Calculated properties

compound; symmetry; case; theory; computed electronic band gap [eV]
PbBPF10; P-62m; -; DFT-PBEsol; 5.84
MoVS4; P-6m2; -1% uniaxial strain along [1-100]; rev-vdW-DF2; 0.00
silver aluminum indium telluride (Ag2AlInTe4); I-4, tetragonal; +1.6% (001) biaxial strain, out-of-plane dimension fixed; AM05; 0.57
IrGa3; P42/mnm; -; DFT (LDA); 0.00
indium gallium aluminum arsenide (InGaAlAs3); Imm2, orthorhombic; -; HSEsol; 1.01
cesium gallium niobium bromide (Cs4GaNbBr12); R-3m, rhombohedral; uniaxial strain ∥ [1-100]: +1%, transverse dimensions constant; HSE06@PBE; 1.84
B3SbP4; P-4m2, tetragonal; -; DFT-HSE06; 0.00
magnesium gallium hydride (MgGa2H8); P-3m1, trigonal; -; r2SCAN+rVV10; 4.10